DFT results

crystal	space group	case	functional	remark	result
hexagonal CrNTi2	P63/mmc	-	RPA@PBEsol	doubtful: it includes the strain energy of another functional's geometry	heat of formation -0.78 eV per atom
monoclinic MnN2O8Sr2	C2/m	-	MACE-MPA-0 (machine-learned potential)	-	frequency of the lowest Γ-point optical mode (negative values denote imaginary frequencies) 73.65 1/cm
rhombohedral F6MoSr	R-3m	-	r2SCAN	-	mean atomic volume 13.6 Å^3/atom
hexagonal neptunium(III) iodide (NpI3)	P63/m	-	PET-OMat-S+D3(BJ) (machine-learned potential)	not the ground state	mean atomic volume 36.1 Å^3/atom
rhombohedral As3H4MnNS6	R3	-	r2SCAN	-	heat of formation -0.40 eV per atom
monoclinic Ag2YZn	C2/c	-	PBEsol	-	mean atomic volume 19.2 Å^3/atom
rhombohedral BeCu4S5	R3m	-	PET-OMat-S (machine-learned potential)	-	shear modulus (VRH average) 20.16 GPa; Young's modulus (Voigt–Reuss–Hill average) 56.01 GPa; c11 110.0 GPa; c12 64.06 GPa; c13 69.99 GPa; c33 134.5 GPa
tetragonal Br4Cl2Rb2V	I4/mmm	UUD spin structure	LDA	-	calculated Eg 0.00 eV
tetragonal Au3InNi	I4mm	at 5 GPa	PBEsol	-	mean atomic volume 15.9 Å^3/atom
monoclinic AsSbSeTe2	C2	-	PBEsol	-	As-site bond length averaged over the 4 nearest neighbours 2.770 Å
cubic O7Sc2Ti2	Fd-3m	at 16 GPa	rigid-ion Morse (force field)	-	mean atomic volume 10.3 Å^3/atom
tetragonal BaLi2O2	I41/amd	-	WC	-	electron effective mass m* 0.41 m0
trigonal NiTi	P-3	-	LDA	-	average DOS within approximately ±0.4 eV of the Fermi level 1.227 states/eV per atom
C12Na	-	2D form	PBEsol	doubtful	work function 3.31 eV
AgCrP2S6	P2/c	-	r2SCAN+rVV10	not the ground state	maximum atom-resolved spin moment 3.024 μB
cubic NbTiZn4	F-43m	-	TPSS	doubtful: it includes the strain energy of another functional's geometry	heat of formation -0.18 eV per atom